DFT results

Nb₄C₂SnS (P6̄m2, hexagonal) / PBEsol / intrinsic resistivity at 300 K: 20.3 μΩ·cm
Cu₂IrHf (P4/mmm, tetragonal), on the lattice of HfIrRh2 / PBEsol / intrinsic resistivity at 300 K: 28.1 μΩ·cm
Zr2RuRh (Fm-3m) / r2SCAN / intrinsic resistivity at 300 K: 29.5 μΩ·cm
LuPd2Ge2 (I4/mmm) / r2SCAN / intrinsic resistivity at 300 K: 23.8 μΩ·cm
AlVB (Cmcm, orthorhombic) / PBEsol / intrinsic resistivity at 300 K: 19.7 μΩ·cm
InPdHf₂ (P4/mmm, tetragonal) / PBEsol / intrinsic resistivity at 300 K: 28.2 μΩ·cm
PtCoW₂ (Pmm2, orthorhombic) / PBEsol / intrinsic resistivity at 300 K: 11.8 μΩ·cm
Sc₄SiSeS₂ (P2/m, monoclinic) / PBEsol / intrinsic resistivity at 300 K: 22.4 μΩ·cm